Crystal; Space group; Method; net magnetization [μB per atom]
PtF2; No. 61; DFT (r2SCAN); 0.00
AgCrF4; No. 14; r2SCAN+U; 0.00
TaSe2; No. 194; DFT-PBE; 0.00
KCuMnF6; No. 15; DFT-PBEsol; 0.33